Computed values

[r²SCAN] NaTiHg [#59]: net magnetic moment = 0.0 μB per atom
[r²SCAN] BiMn3O6 [#2]: net magnetic moment = 0.0 μB per atom
[r2SCAN+rVV10] Hf2VN4 [P63/mmc] (remark: the magnetic order is undecided): net magnetic moment = 0.1 μB per atom
[r2SCAN+U] Co2VO4 [#31]: net magnetic moment = 0.6 μB per atom [observed: Co2VO4 (spinel, Fd-3m): saturation moment per atom 0.03 μB]
[r2SCAN+rVV10] V3PdSb3 [#151]: net magnetic moment = 0.0 μB per atom
[r²SCAN] LiAgF4 [#57]: net magnetic moment = 0.0 μB per atom
[r2SCAN+rVV10] Zr2S5 [#166]: net magnetic moment = 0.0 μB per atom
[r²SCAN] SnSF2 [P4/nmm]: net magnetic moment = 0.0 μB per atom
[r2SCAN+U] Cu4V3O8 [R3] (remark: the magnetic order is undecided): net magnetic moment = 0.2 μB per atom
[r²SCAN] Mo2C [Pbcn]: net magnetic moment = 0.0 μB per atom
[r2SCAN+rVV10] BiMg2Se3F [#187]: net magnetic moment = 0.0 μB per atom
[r²SCAN] CuAl2PN4 [#62]: net magnetic moment = 0.0 μB per atom
[r²SCAN] YMnZr2N4 [#160]: net magnetic moment = 0.0 μB per atom
[r²SCAN] Cu3GaO6 [#206]: net magnetic moment = 0.0 μB per atom
[r2SCAN+rVV10] CoAl2Se4 [P-42c]: net magnetic moment = 0.0 μB per atom
[r2SCAN+rVV10] Y2Se3 [P42/nmc]: net magnetic moment = 0.0 μB per atom
[r²SCAN] MgHfAl [Imma]: net magnetic moment = 0.0 μB per atom
[r²SCAN] Tl2O(O2) [#12]: net magnetic moment = 0.0 μB per atom
[r2SCANh] Cu11O8(AsO4)2 [#2]: net magnetic moment = 0.0 μB per atom
[r2SCAN+rVV10] Hg4SiO4 [#12]: net magnetic moment = 0.0 μB per atom
[r2SCAN+rVV10] MoTlAsS [R3m]: net magnetic moment = 0.0 μB per atom
[r2SCAN+rVV10] Ga(CO3)F [Pnma]: net magnetic moment = 0.0 μB per atom
[r2SCAN+rVV10] La2MgSnTe6 [#99]: net magnetic moment = 0.0 μB per atom
[r2SCAN+U] TiIrF5 [#123]: net magnetic moment = 0.0 μB per atom
[r²SCAN] MoAl4C3 [#194] (remark: the magnetic order is undecided): net magnetic moment = 0.1 μB per atom
[r²SCAN] ZrTa5C2 [P4mm]: net magnetic moment = 0.0 μB per atom
[r²SCAN] CsAu [P213]: net magnetic moment = 0.0 μB per atom
[r²SCAN] Be2AlGe2N5 [#164]: net magnetic moment = 0.0 μB per atom
[r2SCAN+rVV10] NiAlSb [#59]: net magnetic moment = 0.0 μB per atom
[r²SCAN] YFeB [#129] (remark: the magnetic order is undecided): net magnetic moment = 0.5 μB per atom
[r2SCAN+rVV10] LaMgAsS4 [#5]: net magnetic moment = 0.0 μB per atom
[r²SCAN] AgTcO(AsO4) [C2/c]: net magnetic moment = 0.0 μB per atom